Compound	Symmetry	System	Functional	Remark	Result
TaN	P-62m	Mo migration by the interstitial mechanism	PBEsol on r2SCAN geometries	not checked against measurements; a lower path may be missing	migration barrier (within the (001) plane) 1.96 eV; upper bound on the migration barrier (in all three dimensions) 2.23 eV
Al₂Cu	I4/mcm	vacancy-mediated migration of scandium, on Al's site, paired with a vacancy of Al	optB86b-vdW on r2SCAN geometries	not checked against measurements; an upper bound; activation energies built on it missed their lab check	migration barrier (within the (110) plane) 1.59 eV; upper bound on the migration barrier (in all three dimensions) 2.28 eV; top of the highest hop in which the guest moves (above the lowest guest-vacancy pair) 1.43 eV
N₃Ta₄	I4/mmm	silicon interstitial migration, vacancy-ordered rock-salt structure	r²SCAN	not checked against measurements; the ideal crystal is unstable in this method; a lower path may be missing	migration barrier (within the (001) plane) 4.38 eV; upper bound on the migration barrier (in all three dimensions) 5.77 eV; solution energy at the highest saddle (against bulk Si) 8.28 eV
cuprite (Cu₂O)	-	germanium interstitial migration, path: the lowest for long-range travel, charge +2	GGA-PBEsol	not checked against measurements	migration barrier 0.14 eV
NZr	Fm3̄m	vacancy-mediated migration of magnesium, on Zr's site, paired with a vacancy of Zr	r²SCAN	not checked against measurements; activation energies built on it missed their lab check	migration barrier (in all three dimensions) 4.14 eV; top of the highest hop in which the guest moves (above the lowest guest-vacancy pair) 2.32 eV
diffusion of the pair of substitutional Ta and a vacancy on Ti sites in bulk C54 TiSi2	-	-	RPBE	not checked against measurements	migration barrier 4.71 eV
cubic AsB	-	tin interstitial migration, path: the lowest for long-range travel, charge 0	HSE	not checked against measurements	migration barrier 2.82 eV; migration volume (positive if pressure raises the barrier) -6.5 Å³; slope of the migration barrier with tensile biaxial strain in the (001) plane (minimum over orientations) 54 meV/%; slope of the migration barrier with tensile biaxial strain in the (001) plane (maximum over orientations) 159 meV/%; slope of the migration barrier with tensile strain under uniaxial stress along [110] (minimum over orientations) 24 meV/%; slope of the migration barrier with tensile strain under uniaxial stress along [110] (maximum over orientations) 104 meV/%
N₃Nb₄	I4/mmm	gold interstitial migration	PBEsol on r2SCAN geometries	not checked against measurements	migration barrier (within the (001) plane) 3.67 eV; upper bound on the migration barrier (in all three dimensions) 4.41 eV; solution energy at the highest saddle (against bulk Au) 8.73 eV
TiTaN2	I41/amd	Sb migration by the interstitial mechanism, an ordered alloy	r²SCAN	not checked against measurements	migration barrier (along [100]) 2.06 eV; migration barrier (in all three dimensions) 2.15 eV; solution energy at the highest saddle (against bulk Sb) 14.41 eV; energy of the true interstitial above the lowest form, where it takes a host atom's site 1.38 eV; migration barrier as a true interstitial, never resting on a host atom's site 1.98 eV
fluorite CaF₂	-	germanium interstitial migration, path: the lowest for long-range travel, charge 0	r²SCAN	not checked against measurements	migration barrier 0.88 eV; migration volume (positive if pressure raises the barrier) -1.3 Å³; slope of the migration barrier with tensile biaxial strain in the (001) plane (minimum over orientations) -60 meV/%; slope of the migration barrier with tensile biaxial strain in the (001) plane (maximum over orientations) 65 meV/%; slope of the migration barrier with tensile strain under uniaxial stress along [110] (minimum over orientations) -96 meV/%; slope of the migration barrier with tensile strain under uniaxial stress along [110] (maximum over orientations) 64 meV/%
Ni₂Si	Pnma	niobium interstitial migration, axes b < a < c	optB86b-vdW on r2SCAN geometries	not checked against measurements; the whole cell distorts, so it may depend on the cell's size	migration barrier (along [010]) 1.54 eV; migration barrier (in all three dimensions) 2.22 eV; solution energy at the highest saddle (against bulk Nb) 5.00 eV
Os	P6₃/mmc	vacancy-mediated migration of rhenium, on Os's site, paired with a vacancy of Os	PBEsol on r2SCAN geometries	not checked against measurements	migration barrier (within the (001) plane) 3.27 eV; upper bound on the migration barrier (in all three dimensions) 3.42 eV; top of the highest hop in which the guest moves (above the lowest guest-vacancy pair) 3.15 eV; solute-vacancy binding energy (positive if they attract) -0.02 eV
RuTi	Pm3̄m	vacancy-mediated migration of indium, on Ru's site, paired with a vacancy of Ru	r²SCAN	not checked against measurements; a structure wasn't relaxed in its final electronic state; an upper bound; activation energies built on it missed their lab check	migration barrier (in all three dimensions) 4.26 eV; top of the highest hop in which the guest moves (above the lowest guest-vacancy pair) 1.59 eV
CNb	Fm3̄m	platinum interstitial migration	r²SCAN	not checked against measurements	migration barrier (in all three dimensions) 2.89 eV; solution energy at the highest saddle (against bulk Pt) 10.15 eV; energy of the true interstitial above the lowest form, where it takes a host atom's site 0.95 eV; migration barrier as a true interstitial, never resting on a host atom's site 1.94 eV
diffusion of the interstitial O along the coincidence interface of Al3Sc(111) with Si-terminated 3C-SiC(111)	-	matched at 4:13 surface cells, rotated by 13.9°, SiC strained by 4.1% and 4.1%	RPBE	the same calculation in r2SCAN missed its lab check; an idealized interface	migration barrier (along [10-1]) 1.57 eV; migration barrier (along [-12-1]) 1.57 eV; migration barrier in the easiest direction minus the bulk's 1.05 eV; migration barrier in the easiest direction minus the bulk's, plus the segregation energy -0.23 eV
Si₂Ta	P6₂22	vacancy-mediated migration of iridium, on Ta's site, paired with a vacancy of Ta	optB86b-vdW on r2SCAN geometries	not checked against measurements; an upper bound; a lower path may be missing; activation energies built on it missed their lab check	migration barrier (in all three dimensions) 5.66 eV; top of the highest hop in which the guest moves (above the lowest guest-vacancy pair) 4.08 eV